Q: What does WC give for GaSc3N (Pm-3m, no. 221)?
A: The mean density of states in a window of roughly ±0.2 eV centred on EF is 0.441 states/eV per atom.

Task: estimate the r2SCAN+SOC result for HfZrV2Ge2 (I4mm).
Answer: mean density of states in a window of roughly ±0.2 eV centred on EF 0.484 states/eV per atom

Q: What does r²SCAN give for Co2HfSi2 (I4/mmm)?
A: The mean density of states in a window of roughly ±0.2 eV centred on EF is 0.428 states/eV per atom, the Drude plasma energy ħω_p averaged over directions is 4.509 eV, the free-carrier plasma energy in the ab plane is 3.759 eV, the ωp ∥ c is 5.721 eV, the directionally averaged resistivity–mean free path product is 12.83 10⁻¹⁶ Ω m² and the ρλ figure of merit for basal-plane transport is 17.18 10⁻¹⁶ Ω m².

Q: What does HSE give for YRh2PtB (P4/mmm)?
A: The mean density of states in a window of roughly ±0.2 eV centred on EF is 0.039 states/eV per atom.